Computed values

Compound; Space group; Theory; Remark; Result
UMnCN; Pnma, #62; r2SCAN+rVV10; -; "largest atomic moment 2.40 μB; magnetisation 0.00 T; size of the spin polarisation at Fermi level 0.0 %; lead of parallel spins over the best other order -12 meV per magnetic atom"
BeCO3; P4122, #91; the Bethe-Salpeter equation (on r2SCAN's bands); -; "binding energy of the lowest singlet exciton by the Bethe-Salpeter equation 3.629 eV; height of the first bright exciton above the lowest singlet 1780 meV; total oscillator strength of the first bright exciton 8.13 per nm³; best-polarised oscillator strength of the first bright exciton 24.4 per nm³; height of the lowest singlet exciton above the lowest triplet 442.8 meV"
TlAuSe; Pmma, #51; HSE; -; theoretical band gap 0.22 eV
SrLa2FeCrO7; P42nm, #102; r2SCAN+U; -; net moment 0.00 μB/atom
Sr2EuSbO6; R-3, #148; r²SCAN; the magnetic order is undecided; net moment 0.60 μB/atom
LiSc2Pt; Fm-3m, #225; r²SCAN; -; net moment 0.00 μB/atom
U2MoO7(PO4); I-4m2; r²SCAN; -; "density 4.23 g/cm³; cohesive energy 6.13 eV/atom; states at Fermi level 0.72 per eV per atom"
La2Ni2In; P4/mbm, #127; r²SCAN; -; "density 7.51 g/cm³; energy above competing phases 16 meV/atom; cohesive energy 4.35 eV/atom; states at Fermi level 0.68 per eV per atom"
PdPtAg2Cd4; P4/mmm, #123; r2SCAN+rVV10; -; net moment 0.00 μB/atom
Ba2ZnReO6; Fm-3m; HSE; -; theoretical least direct gap 1.38 eV
Pa2Ti; R-3m, #166; optB86b-vdW; -; volume 22.0 Å³/atom
LiNdS2; Pm, #6; PBE0; 4f levels left out; band gap by PBE0 1.51 eV